Crystal, Symmetry, System, Theory, Remark, Result
USbTe(100) surface, P4/nmm, t_film = 4.2 Å, PBEsol, -, mean distance to the closest neighbouring atom 2.991 Å; film thickness (nucleus to nucleus) 3.742 Å; separation of the closest pair of atoms 2.939 Å
CrPt6Au, P4/mmm, "Ga substituting for Au, 1 in 4", r2SCAN, -, average DOS within approximately ±0.4 eV of the Fermi level 0.997 states/eV per atom; DOS spin polarization near E_F 28.40 %; maximum spin magnetic moment on a single atom 2.984 Bohr magnetons
ZrSnPtS6, Cm, "point defect V_Zr^0, 36-atom host supercell", HSE06, -, calculated electronic gap between occupied and empty levels 0.979 eV; total magnetic moment per cell 0.000 Bohr magnetons; maximum spin magnetic moment on a single atom 0.497 Bohr magnetons
Ta5Cu4Ge4, P-1, "point defect Ta_Cu^0, 26-atom host supercell", r2SCAN, -, average DOS within approximately ±0.4 eV of the Fermi level 0.344 states/eV per atom
EuCuSb, P63/mmc, "point defect Sb_Cu^0, 24-atom host supercell", HSE12, doubtful, average DOS within approximately ±0.4 eV of the Fermi level 0.120 states/eV per atom
Lu2Rh5B4, Fmmm, -, PBEsol, -, bulk modulus B_0 207 GPa
Sc3NiGa3Ge2, P-62m, -, PBEsol, -, lowest ω_opt(Γ) (< 0 if imaginary) 116.7 1/cm
Mg2Al3B10, P6/mmm, "point defect Ag_Mg, 12.5% Ag-doped", TASK, "doubtful: differences from other cells or methods may come from unequal k-meshes, smearings or other settings", average DOS within approximately ±0.4 eV of the Fermi level 0.097 states/eV per atom